Computed values

[r2SCAN] ErPtGa (Pnma): formation energy = -1.23 eV per atom
[r2SCAN] DyCu4Ga8 (I4/mmm), hydrogen interstitial defect (remark: 4f moments left out): binding energy of a single interstitial H atom = -0.96 eV, ΔV_rel(H_i) = 4.6 Å^3, change in the cell's net magnetic moment due to a single hydrogen interstitial = 0.00 Bohr magnetons
[the study of a defect (r2SCAN+rVV10, against HSE06's band edges)] Cs2In2Sb3 (P21/c), iron interstitial defect: E_form (mid-gap Fermi level, growth conditions favoring the defect) = 1.52 eV, ΔE_f of the interstitial (E_F at mid-gap, μ of the pure element) = 1.52 eV
[r2SCAN] HeSc32N32 (P-43m), ISPIN = 1: mean atomic volume = 11.3 Å^3/atom